Simulation summary

At the r²SCAN level, the (011) twin boundary in MnP-type NiSi with interstitial nitrogen (1.51 solute atoms/nm²) shows a QTAIM (Bader) atomic charge of the N solute of -2.27 e and a normal expansion relative to the clean grain boundary of 0.09 angstrom.